Calculations on the gas-phase ion-pair formation e⁻ + B(vinyl)Cl2 → BCl2⁺ + C2H3⁻ + e⁻ with ωB97M-V//ωB97X-D3(BJ) (remark: not checked against measurements) yield a thermochemical threshold energy at 0 K of 11.56 eV.
Calculations on the gas-phase dissociative electron attachment e⁻ + Ir(MeCp)(CO)2 → Ir(MeCp)(CO)⁻ + CO with r2SCAN-D4//ωB97X-D3(BJ) (remark: not checked against measurements) yield a thermochemical threshold energy at 0 K of 1.54 eV.